First-principles data

r2SCAN0 run on C13H16Ru (space group P-1, No. 2), P = 8 GPa finished: theoretical energy gap = 5.02 eV
GGA-PBEsol run on H4Pb2CuO4I2 (space group P4mm, No. 99) (remark: doubtful: the gap is so narrow that the bands may be crossed or inverted) finished: theoretical energy gap = 0.04 eV
HSEsol run on Sr4CaCu (space group P4/mmm) finished: theoretical energy gap = 0.00 eV
LDA run on C12H4I4Se2S4 (space group P-1) finished: theoretical energy gap = 0.00 eV
evGW0@r2SCAN run on HfClI3 (space group P63mc, No. 186) finished: theoretical energy gap = 6.00 eV
HSE06 run on CoGaAl2 (space group Cmcm), -1% biaxial strain in the (010) plane finished: theoretical energy gap = 0.00 eV
r2SCAN+rVV10 run on intermetallic Hf4RhCu (space group Cmmm, No. 65) finished: theoretical energy gap = 0.00 eV
HSE06 run on CdSnP2 chalcopyrite, [110], [001] shear strain component = +3.6% finished: theoretical energy gap = 1.11 eV; vs experimental value: unstrained CdSnP2 (I-42d): band gap = 1.2 eV
optB88-vdW run on VCoGe2 (vanadium cobalt germanide) (space group P4/nmm, No. 129), +1% (001) biaxial strain, out-of-plane dimension fixed finished: theoretical energy gap = 0.00 eV
r²SCAN run on In2CoNiBi2 (space group R3m), on the lattice of In2CoNiSb2 finished: theoretical energy gap = 0.00 eV
HSE06 run on intermetallic SrMgAl4 (space group P6/mmm, No. 191), cell parameters taken from SrMgGa4 finished: theoretical energy gap = 0.00 eV
HISS run on intermetallic Pt6Ag2Zn (space group Fmmm, No. 69), (001) plane strained biaxially by +1.2% finished: theoretical energy gap = 0.00 eV
HSEsol run on Co5Si6 (cobalt silicide) (space group Immm, No. 71) finished: theoretical energy gap = 0.00 eV
r²SCAN run on MnFe3PtNi3 (space group Imm2), +1% biaxial strain in the (001) plane finished: theoretical energy gap = 0.00 eV
PBEsol+DMFT run on intermetallic Mo3Au2 (space group I4/mmm, No. 139) finished: theoretical energy gap = 0.00 eV
HSE06 run on intermetallic CoNiAg2 (space group P-6m2, No. 187) (remark: doubtful: the cell isn't fully relaxed) finished: theoretical energy gap = 0.00 eV